Task: estimate the optB88-vdW//rev-vdW-DF2 result for NO adsorbed on Ru(0001) precovered with 1.3 dmpd per nm² (1.59 nm² cell, dmpd: 2,4-dimethylpentadienyl) (remark: the same calculation in rev-vdW-DF2 missed its lab check on clean surfaces).
Answer: adsorption energy ΔE<sub>ads</sub> (exothermic negative) -3.00 eV

Task: estimate the HSE06 on r2SCAN geometries result for an extra Rh atom in amorphous TiSi2O6 (charge -1, Fermi level at mid-gap, mean over cells' lowest sites) (remark: not checked against measurements; a learned potential made the glass).
Answer: solution energy referenced to the isolated Rh atom -0.32 eV